First-principles data

formula & symmetry & case & lab value & theory & remark & result \\
\hline
SnO2 & P-3m1 & sheet, 2 layers & SnO2 (phase not stated): band gap 3.5 eV (approximate value, undoped n-type) & HSE06@PBE & - & calculated band gap 4.04 eV \\
lead(II) sulfide (11-20) & P63/mmc & 4.1 Å thin film & - & r²SCAN & - & surface energy 0.24 J/m2 \\
W9Tl2Si16 & P1 & long dopant–dopant distance & - & PBEsol & - & calculated gap between filled and empty levels 0.000 eV \\
Sc2SbAsO6 & Pm & - & - & MS2 & doubtful: it includes the strain energy of another functional's geometry & energy of mixing from ScAsO3 and ScSbO3 in the R3m structure 2.967 meV/atom \\
ZrPtIn & F-43m & neutral antisite platinum on the indium sublattice (PtIn), 24-atom supercell, referenced to the pure elements & - & PBEsol+SOC & - & formation energy 0.82 eV \\
CsHg2InSe4 & I222 & (010) surface, 12.6 Å film & - & r²SCAN & - & surface energy 0.13 J/m2 \\
ZrAu2Al (10-10) & P63/mmc & 11.5 Å thin film & - & MS-B86bl & - & work function 3.91 eV \\
NaMg2AlSe4 & I-42m & - & - & vdW-DF2 & - & elastic constant C44 23.47 GPa; highest zone-centre vibration of the computed cell 323.3 cm⁻¹; Poisson's ratio (Hill average) 0.328; longitudinal speed of sound in a polycrystal 4.358 km/s; transverse speed of sound in a polycrystal 2.203 km/s; elastic Debye temperature 242.3 K \\
Mg8LaZn4 & C2/m & Al substituting for Mg (12-fold site), 1 in 16 & - & r²SCAN & - & lattice constant a 11.16 Å; lattice constant b 9.807 Å; lattice constant c 5.433 Å; mean distance from the doped site to its 12 nearest neighbours 2.999 Å; change in volume per atom -1.450 % \\
NbAsSe5 & - & sheet & - & HSE06 & doubtful: the k-mesh, or the interpolation on it, may be too coarse & work function 4.88 eV \\
Sr2CaTaO6 & C2/m & - & - & SevenNet-0 (machine-learned potential) & - & bulk modulus 101 GPa \\
Sr3Fe3Si2NbO14 & P321 & Ge substituting for Si, 1 in 6 & - & PBEsol & not the ground state & net spin moment of the cell 45 μB; largest spin moment on one atom 3.715 μB \\
disilicon carbide & P2/m & neutral vacant carbon site (VC) (next to 1 C), 24 atoms/cell & - & r²SCAN & - & density of states within about 0.4 eV of the Fermi level 0.174 states/eV per atom \\
Ag2SiTe3 & Cc & (010) surface, 13.3 Å film & - & HISS+SOC & - & calculated band gap 1.39 eV \\
BaCu2Sb2Se6 (010) & P-1 & 13.6 Å thin film & - & r²SCAN & - & calculated smallest direct gap 0.766 eV \\
Nb3Ir & Pm-3n & bismuth dopant on an iridium site, 1-in-8 replacement & - & optB88-vdW & doubtful: it includes the strain energy of another functional's geometry & substitution energy 3.20 eV \\
LaCu2O4 & I41/a & cadmium substituting for copper (CdCu), 1/8 substitution & - & HSE06 & doubtful: the cells may differ in a second way, such as a distortion that only some of them made, so their differences needn't come from the stated change & largest spin moment on one atom 0.714 μB \\
Ti2Pt2Pd & P4/mbm & zinc substituting for platinum (ZnPt), 1/12 substitution & - & r²SCAN & - & density of states within about 0.4 eV of the Fermi level 0.630 states/eV per atom \\
KH3Cu2S2O10 & C2/m & neutral Cu interstitial, 36-atom cell & - & EV93 & doubtful: the moment doesn't fit the electron count, so bands are partly filled on this k-mesh & net spin moment of the cell 2.358 μB; largest spin moment on one atom 0.574 μB \\
Ba2TiSnO6 & Fm-3m & - & - & optB88-vdW & - & elastic Debye temperature 539.2 K \\
NiZnAs & F-43m & Pd substituting for Ni, 1 in 8 & - & PBEsol & - & density of states within about 0.4 eV of the Fermi level 0.394 states/eV per atom \\
LaIrAl6 & P4/mmm & neutral Ir vacancy, 32-atom cell & - & r²SCAN+SOC & - & density of states within about 0.4 eV of the Fermi level 0.302 states/eV per atom \\
CaCdPH & P63mc & neutral vacant hydrogen site (VH), 32-atom supercell, referenced to the pure elements & - & r²SCAN & - & formation energy 0.76 eV \\
CaNb3O6 & Immm & chlorine substituting for oxygen (ClO) (site 3 of 3), 1/24 substitution & - & HSE06 & - & substitution energy 4.36 eV \\